| formula | symmetry | theory | remark | elastic constant C11 [GPa] | elastic constant C12 [GPa] | elastic constant C13 [GPa] | elastic constant C33 [GPa] | elastic constant C44 [GPa] |
|---|---|---|---|---|---|---|---|---|
| Ag2GaInSe4 | I-4 | DFT-r2SCAN | - | 48.09 | 39.26 | 10.94 | 22.30 | -3.04 |
| InKO2 | R-3m | SevenNet-l3i5 (machine-learned potential) | doubtful: the cell is unstable against strain in DFT | 140.2 | 57.94 | 25.12 | 219.1 | -33.11 |
| Hf4O5 | I4/m | PET-OMat-S (machine-learned potential) | - | 376.0 | 116.2 | 86.25 | 490.9 | 37.12 |
| La3O9Sc2Y | P3m1 | MACE-MPA-0 (machine-learned potential) | - | 132.0 | 180.1 | 84.35 | 147.8 | 35.06 |